Simulation summary

[optB88-vdW] Pt2S2SeTe (No. 11) (remark: doubtful: it includes the strain energy of another functional's geometry): formation energy = -0.39 eV/atom
[GAM] Sc4GeTe3 (Pm-3m): formation energy = -0.47 eV/atom
[PET-OMat-S (machine-learned potential)] WCoPt6 (Fmmm): formation energy = -0.17 eV/atom
[RPA@r2SCAN] SrInSn4 (No. 71): formation energy = -0.27 eV/atom
[PET-OMat-S (machine-learned potential)] Ba5Hg (C2/m): formation energy = -0.16 eV/atom
[DFT (PBEsol)] In2Ga5P5Sb2 (No. 160): formation energy = -0.21 eV/atom
[PET-OMat-S (machine-learned potential)] Nb2TaN3 (No. 139): formation energy = -0.94 eV/atom
[r2SCAN+D3(BJ)] LiLu2NbO6 (No. 14): formation energy = -3.36 eV/atom
[SCAN] Mg2Pb2S2TeSe (No. 6) (remark: doubtful: it includes the strain energy of another functional's geometry): formation energy = -0.90 eV/atom
[DFT-LDA] Hf3ZrCN2 (No. 160) (remark: doubtful: it includes the strain energy of another functional's geometry): formation energy = -1.67 eV/atom
[DFT (PBEsol)] In3Ag2Co2Sb3 (No. 156): formation energy = 0.00 eV/atom
[optPBE-vdW] Hf3Zr3PtCu (No. 146): formation energy = -0.26 eV/atom